Calculated properties

| Formula | System | Method | Remark | Al 2p3/2 binding energy (referenced to the vacuum level of the adsorbate-free surface, calibrated to one measured line) [eV] |
|---|---|---|---|---|
| bare (0001) surface of α-Al<sub>2</sub>O<sub>3</sub> | surface Al atom (bonded to 3 O, and to O of the adsorbate; 0.2 Å above the adsorbate-free surface's top heavy atom) beside intact adsorbed acetylacetone (enol), adsorbed at an areal density of 0.73/nm² | HSE06 ΔSCF on r2SCAN+rVV10 geometries | its calibration, in a metal, may not carry over; at best metastable, as a reacted form is lower | 79.07 |